Calculated properties

Formula & Symmetry & Case & Functional & Remark & Result \\
\hline
ZrFe2Si2 & I4/mmm & (001) surface, slab: large & r²SCAN & - & E$_{ads}$(Cl) from r2SCAN -2.71 eV; r2SCAN E$_{ad}$(OH) -1.96 eV; E$_{ads}$(Cl) − E$_{ads}$(OH) (r²SCAN) -0.75 eV \\
Ni$_{4}$GeSi & P2$_{1}$/m, monoclinic & slab: large & r²SCAN & - & E$_{ads}$(Cl) from r2SCAN -1.22 eV \\
Ni$_{2}$GeSi & P2$_{1}$/m, monoclinic & - & r²SCAN & −1.04 eV on another face & E$_{ads}$(Cl) from r2SCAN -1.55 eV \\
Mg$_{5}$Cu$_{4}$Ge (0001) & P321, trigonal & slab: large & r²SCAN & - & E$_{ads}$(Cl) from r2SCAN -2.00 eV; r2SCAN E$_{ad}$(OH) -1.75 eV; E$_{ads}$(Cl) − E$_{ads}$(OH) (r²SCAN) -0.25 eV \\
Zn$_{2}$Al & P$\bar{3}$m1, trigonal & slab: large & r²SCAN & - & E$_{ads}$(Cl) from r2SCAN -0.93 eV \\
NiAs-type AlAs (11$\bar{2}$2) & - & - & r²SCAN & - & E$_{ads}$(Cl) from r2SCAN -1.41 eV \\
Mg$_{3}$TaN$_{4}$ (100) & I4/mmm, tetragonal & slab: large & r²SCAN & - & E$_{ads}$(Cl) from r2SCAN -0.58 eV \\
Ti2RuAl & Pmma & (001) surface, slab: large & r²SCAN & - & E$_{ads}$(Cl) from r2SCAN -2.05 eV; r2SCAN E$_{ad}$(OH) -1.96 eV; E$_{ads}$(Cl) − E$_{ads}$(OH) (r²SCAN) -0.09 eV \\
ZnAl & R-3m & (0001) surface, slab: large & r²SCAN & - & E$_{ads}$(Cl) from r2SCAN -1.00 eV \\
Hf$_{2}$CS$_{2}$ (0001) & P$\bar{3}$m1, trigonal & slab: large & r²SCAN & - & E$_{ads}$(Cl) from r2SCAN 1.22 eV \\